MnFe2Sn3 (Cmmm), neutral Fe vacancy, Fe-rich by r²SCAN -> defect formation energy 0.53 eV
double perovskite La₂MnTiO₆, Va_O (q = 0), O-rich regime by r2SCAN+U -> defect formation energy 6.33 eV
monoclinic Tl₂Zr₃Te₆ (C2/m, no. 12), Va_Zr (q = 0), Zr-rich regime by r²SCAN -> defect formation energy 1.75 eV
B2 PdAl (Pm3̄m, no. 221), Va_Pd (q = 0), Pd-rich regime by GGA-PBEsol -> defect formation energy 1.69 eV
triclinic KSbSe₂ (P1̄, no. 2), Va_Se (q = 0), Se-rich regime by r2SCAN+rVV10 -> defect formation energy 1.45 eV
orthorhombic MoIr₂ (Cmcm, no. 63), Va_Ir (q = 0), Ir-rich regime by r²SCAN -> defect formation energy 2.70 eV
hexagonal Ca₂CuZn₂P₃ (P6₃/mmc, no. 194), Va_Cu (q = 0), Cu-rich regime by r²SCAN -> defect formation energy 0.30 eV
inverse spinel nickel gallium oxide (Imma, no. 74), Va_Ni (q = 0), Ni-rich regime by r2SCAN+U -> defect formation energy 4.56 eV
ZnNiW2O8 (P2/c), neutral O vacancy, O-rich by r2SCAN+U -> defect formation energy 5.23 eV
Ag2Ga2TeS3 (C2), neutral Ag vacancy, Ag-rich by r2SCAN+rVV10 -> defect formation energy 0.76 eV
monoclinic Sr₃B₂S₆ (C2/c, no. 15), Va_B (q = 0), B-rich regime by r²SCAN -> defect formation energy 2.97 eV
kesterite Ag₂ZnSnTe₄, Va_Te (q = 0), Te-rich regime by r2SCAN+rVV10 -> defect formation energy 1.70 eV
orthorhombic Ti₅NbIr₆ (Immm, no. 71), Va_Ti (q = 0), Ti-rich regime by r²SCAN -> defect formation energy 3.32 eV
trigonal InGeS₃ (P3̄1m, no. 162), Va_S (q = 0), S-rich regime by HSE06+D3 -> defect formation energy 1.75 eV
Zr3SiO8 (I-42m), neutral O vacancy, O-rich by r²SCAN -> defect formation energy 6.26 eV
monoclinic Li₄Cu₃Ni₃Te₂O₁₆ (C2, no. 5), Va_O (q = 0), O-rich regime by r²SCAN -> defect formation energy 1.07 eV